DFT results

1. AlN (aluminium nitride), Sc_Al–S_N complex, charge 0, spin 1/2, about Cs symmetry, nucleus: Al with 4 N at 1.85 to 1.95 Å, 2.81 Å from the atom with the most spin: r2SCAN on HSE06 geometries ²⁷Al quadrupolar coupling constant 3.30 MHz, net unpaired spin inside the atomic Voronoi polyhedron 0.014 electrons
2. amorphous In-Ga-Zn oxide (In:Ga:Zn = 2:3:1), O atom (bonded to 2 Ga and 2 Zn; 2.64 Å from the defect) at an O vacancy holding one H (charge -1; as H on metal; the missing O was bonded to 1 In and 2 Ga; nearest metals In at 1.8 Å, Ga at 1.8 Å, Ga at 2.4 Å, Zn at 2.8 Å and In at 2.9 Å): r2SCAN meta-GGA (remark: not checked against measurements; a learned potential made the glass; metals trap two of the electrons, and in HSE06 such forms are almost never as stable as charge +1; without the cell's charged background, about 0.2 eV higher per unit of positive charge; with the core hole its sign may differ) O 1s binding energy shift without final-state effects, relative to the O average in the defect-free film 0.42 eV, defect-induced initial-state shift in the O 1s binding energy of the same atom -0.13 eV
3. Rh(hfac)(CO)₂* → Rh(CF₃C(O)CC(CF₃)O)(CO)₂* + H* step on a rhodium(111) surface precovered with 23.5 boron atoms per nm², 1.57 nm² cell, hfac: hexafluoroacetylacetonate: harmonic transition-state theory on r2SCAN+rVV10//rev-vdW-DF2 (remark: the same calculation in rev-vdW-DF2 missed its lab check on clean surfaces' barriers; the layer has a lower arrangement that the search missed; the barrier may be too high, as the path starts above the reactants' lowest state; the surface itself rearranges; the layer rearranges into a higher form than its reference, and a lower one may exist; the search may have missed a lower arrangement of the layer; only an estimate, as no saddle converged; the slab's lower magnetic state isn't used; may be too fast, as any rise to the separated fragments isn't counted) log10 of the probability of reaction per surface impingement from the gas at 300 °C 0.0
4. Ni_i in amorphous GeS₂, mean of per-cell minimum-energy sites: r2SCAN meta-GGA (remark: not checked against measurements; a learned potential made the glass; the guest binds to a flaw of the glass in some cells; charge or spin leaves the guest in some cells; inside a band) charge-state transition level (2+/+) referenced to the VBM -0.11 eV